First-principles data

1. initially bare anatase TiO2(001) after replacing 5.5 O per nm² with S, 1.28 nm² cell: r²SCAN+rVV10 (remark: from a provisional projection; the starting surface has a lower form) mean S-Ti ICOHP (added S bonded to 2 Ti) -4.39 eV, mean S-Ti bond order ICOBI (added S bonded to 2 Ti) 1.03